Simulation summary

Formula	Method	Remark	Activation barrier from the separately adsorbed reactants [eV]
step in which adsorbed RuHOF₃ and adsorbed H react to give adsorbed RuOF₃ and adsorbed H₂ on Ru(0001)	rev-vdW-DF2	this method missed its lab check; further bonds break past the saddle	0.88